{"formula": "hexagonal hafnium diboride", "sg": "P6/mmm", "case": "Pt in solid solution, rich limits set by the pure elements or spontaneous vacancies, ignoring other compounds", "xc": "PBEsol on r²SCAN geometries", "remark": "not checked against measurements; may not be converged with the cell's size; this route is in doubt", "Q_int (equilibrium, Hf-rich, from the most stable site) [eV]": 10.28, "Q_int (equilibrium, B-rich, from the most stable site) [eV]": 10.26}
{"formula": "Ga2O3 in the amorphous phase", "case": "O atom (bonded to 3 Ga; 2.74 Å from the defect) at an O vacancy holding one H (charge +1; as H on metal; the missing O was bonded to 3 Ga; nearest metals Ga at 1.9 Å, Ga at 1.9 Å, Ga at 2.2 Å, Ga at 3.2 Å and Ga at 3.4 Å)", "xc": "HSE06 on r²SCAN geometries", "remark": "such values missed their lab check; a learned potential made the glass", "oxygen-17 quadrupolar coupling C_Q [MHz]": 5.24}
{"formula": "4H-SiC", "sg": "P63mc", "case": "interstitial Au, 4H polytype, charge +2, spin 1/2, about Cs symmetry, nucleus: Si with 4 C at 1.83 to 1.90 Å, 1.83 Å from the atom with the most spin", "xc": "DD-PBE0 on HSE06 geometries", "Voronoi spin population of the atom [electrons]": 0.011}
{"formula": "O vacancy with added NH near the interface of amorphous La2O3 on amorphous SiO2", "case": "1.8 Å into the amorphous La2O3 from interface 1", "xc": "HSE", "remark": "one site in one model; the passivant doesn't stay bonded at the defect; its depth differs with its charge", "total spin magnetisation in charge state -2 [μ_B]": 0.00}
{"formula": "amorphous In-Ga-Zn oxide (In:Ga:Zn = 3:1:1)", "case": "O atom (bonded to 1 In, 1 Ga and 1 Zn at 1.84 to 2.12 Å), defect-free, quenched sample 8", "xc": "HSE06 on r²SCAN geometries", "remark": "such values missed their lab check; a learned potential made the glass", "oxygen-17 quadrupolar coupling C_Q [MHz]": -3.44}
{"formula": "wurtzite aluminum nitride", "sg": "P63mc", "case": "nearest-neighbor Hf_Al–Si_Al pair, charge +1, spin 1/2, about C1 symmetry, nucleus: Hf with 5 N at 2.02 to 2.76 Å, part of the defect and with the most spin", "xc": "PBEsol on HSE06 geometries", "remark": "hardly checked against measurements for such a metal; sensitive to the k-mesh; rough, as it's sensitive to the k-mesh; the orbital term is left out, and may be large; the isotropic part lacks core polarization", "A_iso(¹⁷⁷Hf) [MHz]": 34.4, "dipolar ¹⁷⁷Hf hyperfine coupling constant T (A∥ = a_iso + 2T) [MHz]": -7.04}
{"formula": "ordered Hf0.5Zr0.5O2", "sg": "Pc", "case": "nearest-neighbor Sr_Hf–Ta_Hf pair, polar orthorhombic phase, Hf and Zr in alternate (001) planes, charge -1, atom: Ta with 7 O at 1.86 to 2.25 Å, part of the defect", "xc": "PBEsol ΔSCF on r²SCAN geometries", "remark": "such values missed their lab check, which had only other elements; the frozen core may make Ta's shifts 10 to 20% too large", "Ta 4f XPS chemical shift vs. Ta on the Hf site (q = +1) [eV]": -0.42}
{"formula": "(0001) surface of α-Al2O3, hydroxylated with 15.3 bridging OH per nm²", "case": "reaction O-H* + Al(iBu)3 → O-Al(iBu)2* + isobutane (first ligand exchange), 1.37 nm² cell", "xc": "HSE06-D3(BJ)//r²SCAN+rVV10", "theoretical E_LUMO − E_HOMO of the thin slab before the step (surface states counted) [eV]": 5.65, "top of the slab's occupied states referenced to vacuum before the step [eV]": -6.32, "slab LUMO energy relative to vacuum before the reaction step [eV]": -0.67, "theoretical thin-slab band gap with surface states for the activated complex [eV]": 4.75, "theoretical post-reaction bandgap of the thin slab with surface states included and any volatile product desorbed [eV]": 5.06, "ε_HOMO of the product slab relative to the vacuum level after removal of any volatile product [eV]": -6.09}
{"formula": "clean Al(111) surface", "case": "band of the Mo-F stretch of F bonded to Al and Mo (mixed with the Al-F stretch of F bonded to Al and Mo; the highest in wavenumber of 3 such; one mode per cell) at the reacting site after the step MoF6 → MoF5* + F*, 1.1 nm² cell", "xc": "r²SCAN+rVV10", "remark": "such values missed their lab check in r2SCAN+rVV10; the product may have lower forms", "wave number (harmonic) [cm-1]": 416}
{"formula": "O_i in the interfacial region of SiO2 on Si(001)", "case": "0.4 Å into the Si from interface 1, bonded to 2 Si at charge +2, bonded to 2 Si at charge -2, Fermi level at the VBM of Si, against O2 molecules", "xc": "HISS", "remark": "one site in one model; the defect moves or rebonds away from this site; not checked against measurements", "E_form(q = 0) [eV]": -4.03}
{"formula": "ScCl3/SiH3Cl thermal ALD of ScSi on Sc/Si-terminated ScSi(010), cell axes ordered c < a < b", "case": "doses: 10 Pa for 2 s then 100 Pa for 10 s, with 5 s purges", "xc": "a mean-field microkinetic model on RPBE//rev-vdW-DF2 (worse than guessing on published processes)", "remark": "this model missed its lab check; the model has no silicide that is richer in Si; saturation is unsure, as dense layers rebuild the surface; no growth of ScSi; that may be false, as this functional puts deposition too far uphill", "net GPC (Sc, 100 °C) [atoms/nm²]": 0.00, "net GPC (Si, 100 °C) [atoms/nm²]": 0.00, "net GPC (Sc, 200 °C) [atoms/nm²]": 0.00, "net GPC (Si, 200 °C) [atoms/nm²]": 0.00, "net GPC (Sc, 300 °C) [atoms/nm²]": 0.00, "net GPC (Si, 300 °C) [atoms/nm²]": 0.00}
{"formula": "wurtzite AlN with 8.33% B and 8.33% La on the cation sublattice", "case": "stress-free, one quasi-random Al40B4La4N48 cell, uniform polarization reversal through the layered hexagonal structure", "xc": "LDA", "remark": "the same calculation in r2SCAN+rVV10 missed its lab check; real films switch at far lower fields", "intrinsic coercive field from the maximum slope of the switching path, forward [MV/cm]": 32.1, "intrinsic E_c from the steepest slope of the path (backward) [MV/cm]": 34.7}
{"formula": "N(CH3)2-precovered (3.3 nm⁻²), Si-terminated NbSi2(10-12) with adsorbed NbI5", "case": "1.53 nm² cell", "xc": "RPBE//rev-vdW-DF2", "remark": "the same calculation in rev-vdW-DF2 missed its lab check on clean surfaces; an adsorbed state may be short-lived; it may split as it lands; the search may have missed a lower arrangement of the layer", "ΔE_ads relative to the clean surface (positive = weaker adsorption) [eV]": 2.35}
{"formula": "SiF3-Si(SiH3)2GeH3 SiGe cluster model with its Si-Si bond oxidized by peroxyacetic acid in aqueous solution", "case": "3 further explicit waters, etchant at 1 mol/L, multistep oxidation", "xc": "PBE0-D3(BJ)/SMD//B3LYP-D4", "remark": "this method missed its lab check; the change with temperature is unreliable", "log10 of the reaction rate per bond in 1/s from the Eyring equation at 80 °C with 1 M etchant": 6.0}
{"formula": "short-circuited Cu(111)/Pca2_1-Hf0.5Zr0.5O2(001)/Cu(111) heterostructure", "case": "8 cation planes thick, ordered alloy, fcc Cu strained to fit the film, abrupt single-domain model, polarization counted from cubic fluorite, polarized from bottom to top, with one O moved from the film's outermost layer into the electrode at the bottom interface, one per 79 Å², neutral cell", "xc": "RPBE on r²SCAN+rVV10 geometries", "remark": "the same calculation in r2SCAN+rVV10 missed its lab check; the moved atom left the layer that it was put in; includes the electrode's rearranging", "E(O moved into electrode) − E(O on its original site) [eV]": 0.35}
{"formula": "Al(C2H5)3(a) → Al(C2H5)2(a) + C2H5(a) on Al-terminated Al3Ta(110) with 7.2 adsorbed CH3 per nm²", "case": "1.4 nm² cell", "xc": "optB88-vdW//rev-vdW-DF2", "remark": "the same calculation in rev-vdW-DF2 missed its lab check on clean surfaces' barriers; it may split as it lands; the layer has a lower arrangement that the search missed; only an estimate, as no saddle converged", "activation barrier relative to the adsorbed reactant [eV]": 1.81}
{"formula": "HCHO* dissociation to HCO* and H* on Ru(0001) with 1.9 preadsorbed methylcyclopentadienyl groups per nm²", "case": "1.59 nm² cell", "xc": "rev-vdW-DF2", "r(C···H) of the scissile bond in the transition structure [Å]": 1.56, "ν‡ (magnitude of the imaginary frequency, fixed slab) [cm-1]": 689, "Bader charge on the adsorbate in the transition state (net) [e]": -0.70, "zero-point energy correction to the forward activation energy [eV]": -0.06}
{"formula": "gas-phase addition reaction of CrO2Cl2 with BCl3 giving CrO(BCl2O)Cl3", "xc": "transition-state theory with Eckart tunneling on PW6B95-D3(BJ)//ωB97X-D3(BJ)", "remark": "not checked against measurements; part of the path wasn't followed, so the barrier may be higher; may be far slower at low pressure", "log₁₀ of the second-order rate constant (cm³ molecule⁻¹ s⁻¹) in the infinite-pressure limit at 100 °C": -22.8, "log₁₀ of the second-order rate constant (cm³ molecule⁻¹ s⁻¹) in the infinite-pressure limit at 200 °C": -21.2, "log₁₀ of the second-order rate constant (cm³ molecule⁻¹ s⁻¹) in the infinite-pressure limit at 300 °C": -20.1, "log₁₀ of the second-order rate constant (cm³ molecule⁻¹ s⁻¹) in the infinite-pressure limit at 400 °C": -19.3}
{"formula": "bare m-ZrO2(001) surface", "case": "ordered monolayer of the alcohol C18H38O (R-OH → RO* + H*, R = octadecyl, H* on a surface anion)", "xc": "BEEF-vdW on rev-vdW-DF2 geometries", "remark": "not checked against measurements; the surface may rebuild to a lower form; a small difference, which magnifies errors", "ΔE per added molecule (2.48 → 3.73 molecules/nm², ΔE < 0 favorable) [eV]": -2.3}
{"formula": "MgO", "sg": "Fm-3m", "case": "Zr on Mg's site, charge 0, spin 1, about D4h symmetry, nucleus: O with 5 Mg at 2.02 to 2.14 Å and 1 Zr at 2.21 Å, 2.21 Å from the atom with the most spin, mean of 4 alike", "xc": "HSE", "isotropic part of the ¹⁷O hyperfine tensor [MHz]": 0.43, "¹⁷O dipolar hyperfine coupling T (A∥ = a_iso + 2T) [MHz]": -3.39, "e²qQ/h for ¹⁷O [MHz]": -1.07, "EFG asymmetry parameter η": 0.16, "Voronoi spin population of the atom [electrons]": 0.065, "integrated p spin density inside the atomic PAW sphere [electrons]": 0.015}
{"formula": "β-Ga2O3 (C2/m) with Lu on 4.17% of the Ga sites (1.6×10²¹ cm⁻³)", "case": "periodic array of neutral dopants, site beside 6 O, at the undoped r2SCAN lattice, site symmetry m, no spin-orbit coupling", "xc": "HSE06 on r²SCAN geometries", "remark": "not checked against measurements", "ΔE_V on doping (host-core aligned) [eV]": -0.019, "Bloch character retained by the valence band edge [%]": 97, "atom-projected weight of Lu at the valence band edge E_V [%]": 0.2, "CBM energy of the doped crystal relative to the pristine CBM, after alignment at the host cores [eV]": 0.131, "CBM spectral weight [%]": 96, "lutetium character of the conduction band edge [%]": 1.1}
{"formula": "cluster of 3 Nb atoms on the clean β-Si3N4(0001) surface", "case": "lowest form found, unreacted with the surface", "xc": "r²SCAN+rVV10", "remark": "this method missed its lab check; an atom lies within the surface; includes a change of depth between the clusters; a much lower form may have been missed; rests on an intact structure that is metastable against reacting with the surface; the surface is metastable, as it has a lower form", "E_detach (one atom to an isolated adatom) [eV]": -0.65}
{"formula": "RP Sr5Hf4O13", "case": "stress-free, space group Cmc21, the ideal Ruddlesden-Popper cell's axes a ≤ b", "xc": "GGA-PBEsol", "remark": "the same calculation in PBEsol on the r2SCAN+rVV10 structure missed its lab check", "optical dielectric constant ε_opt (E ∥ a)": 4.32, "optical dielectric constant along the b axis": 4.32, "high-frequency dielectric constant along c": 4.28}
{"formula": "a-Ga-Zn-O (cation ratio Ga:Zn = 2:1)", "case": "O atom (bonded to 3 Ga; 3.32 Å from the defect) at an O vacancy (charge +2; the missing O was bonded to 2 Ga and 2 Zn; nearest metals Ga at 2.2 Å, Zn at 2.4 Å, Ga at 2.4 Å, Zn at 2.7 Å and Zn at 2.8 Å)", "xc": "HSE06 on r²SCAN geometries", "remark": "such values missed their lab check; a learned potential made the glass", "oxygen-17 quadrupolar coupling C_Q [MHz]": 5.56}